DFT results

When a Ge vacancy defect neighboring an O vacancy defect in quartz-type GeO2 (charge +1, spin 1/2, about C1 symmetry, nucleus: Ge with 4 O at 1.74 to 1.75 Å, 4.42 Å from the atom with the most spin) is calculated with r2SCAN on HSE06 geometries (remark: the isotropic part lacks core polarization), the isotropic ⁷³Ge hyperfine coupling a is 1.22 MHz and the axial ⁷³Ge hyperfine coupling b (A∥ = a + 2b) is -0.02 MHz.

We ran r2SCAN on HSE06 geometries on Fe at an interstitial site in diamond-cubic Ge (#227) (at the measured lattice, charge +1, spin 3/2, about C3v symmetry, nucleus: Ge with 4 Ge at 2.43 to 2.49 Å and 1 Fe at 2.57 Å, 2.57 Å from the atom with the most spin) (remark: the isotropic part lacks core polarization) and found that its isotropic ⁷³Ge hyperfine coupling a is 0.58 MHz and its axial ⁷³Ge hyperfine coupling b (A∥ = a + 2b) is 0.51 MHz.